| Crystal | Symmetry | Case | Functional | Remark | Result |
|---|---|---|---|---|---|
| rhombohedral Al₈LaSr₃ | R3m | - | r2SCAN | - | DOS at the Fermi level 0.40 per eV per atom |
| CsHf2Br9 | P2/c | - | r2SCAN+rVV10 | - | pressure coefficient of the band gap dE_g/dP -73.2 meV/GPa; theoretical hydrostatic deformation potential of the gap (dE_g/dlnV) 0.97 eV; theoretical slope of the minimum direct gap vs. ln(V/V_0) 0.98 eV; bulk modulus 13.2 GPa |
| FePt | I41/amd | - | r2SCAN | - | principal EFG component V_zz at the Fe site -1.25 ×10²¹ V/m²; (V_xx − V_yy)/V_zz at the Fe site 0.00 |
| Ba2TeS | P63/mmc | - | r2SCAN+rVV10 | - | sulfur 3p occupation number per atom 5.5; normalized first moment of the occupied S 3p projected density of states about the VBM -1.73 eV |
| monoclinic Ag₂BaSSiTe₃ | Cm | - | r2SCAN+rVV10 shifted to the HSE06 gap | - | n_∞ 2.72; ε_inf 7.42; n at 589 nm 3.08; long-wavelength birefringence 0.254; birefringence Δn at 589 nm 0.369; direct-transition absorption onset at α = 1 × 10⁴ cm⁻¹ 2.26 eV |
| rhombohedral FeK₂O₆Te | R3̄m | - | r2SCAN+U | - | max. atomic-sphere spin moment m_s 3.74 μB |
| cubic O₈Pd₆Sc | Fm3̄m | - | r2SCAN | - | CIE 1976 lightness 64; CIELAB red-green coordinate a* 0.00; b* (CIELAB color) 4; CIELAB chroma C* 4 |
| hexagonal Al₂EuPd₃ | P6/mmm | - | r2SCAN | - | principal EFG component V_zz at the Eu site 4.88 ×10²¹ V/m²; (V_xx − V_yy)/V_zz at the Eu site 0.00; size of the Eu NMR quadrupolar coupling C_Q 107 MHz; highest Eu NQR frequency 32.0 MHz; principal EFG component V_zz at the Pd site -6.15 ×10²¹ V/m²; (V_xx − V_yy)/V_zz at the Pd site 0.03 |
| monoclinic Ba₆S₅Te | C2/m | - | r2SCAN | - | E_g (r2SCAN, no SOC) 2.30 eV |
| tetragonal CaCuF₆Rh | P4₂nm | - | r2SCAN | - | incompressibility 87 GPa |
| Pb2Cu3O2(NO3)2(SeO3)2 | Cmc21 | - | r2SCAN+rVV10 | - | volume per atom 15 Å³ per atom |
| Sr2Ni3RhSn4 | P-4m2 | 119Sn Mössbauer spectrum | r2SCAN | - | average isomer shift relative to CaSnO₃ or SnO₂ 1.78 mm/s |
| C8H12N12 | P21/c | - | r2SCAN+rVV10 | - | E_form 0.2 eV/atom |
| CrV(PO4)2 | P1 | - | r2SCAN+U | - | saturation magnetization 0.028 T |
| MgPtGa6 | C2/m | - | r2SCAN | - | volume per atom 18 Å³ per atom |
| CaLaY2Se4 | P2/m | - | r2SCAN+rVV10 | metallic, and in good metals electrons carry most of the heat | B/G ratio 1.79; longitudinal wave velocity 4.86 km/s; shear wave velocity 2.75 km/s; mean sound velocity v_m 3.06 km/s; T_D 311 K; minimum lattice contribution to the thermal conductivity 0.67 W/(m·K) |